We ran r²SCAN on a complex of silicon-site scandium and a carbon self-interstitial in 4H-SiC (P6$_3$mc) (4H stacking, defect charge +1, Si site with 4×C at 1.88 to 1.89 Å plus C site with 4×Si at 1.89 Å) (remark: such values missed their lab check) and found that its initial-state C 1s BE shift vs. pristine bulk (one atom, 1.1 Å from defect center) is 2.16 eV, its initial-state C 1s BE shift vs. pristine bulk (one atom, 1.8 Å from defect center) is 1.91 eV, its C 1s ΔBE (initial state, defective minus perfect crystal, 2-atom average at 2.2 Å from the defect center) is -0.45 eV, its initial-state C 1s BE shift vs. pristine bulk (one atom, 2.6 Å from defect center) is -0.41 eV, its C 1s ΔBE (initial state, defective minus perfect crystal, 2-atom average at 3.3 Å from the defect center) is 0.42 eV and its initial-state C 1s BE shift vs. pristine bulk (one atom, 3.5 Å from defect center) is 1.14 eV.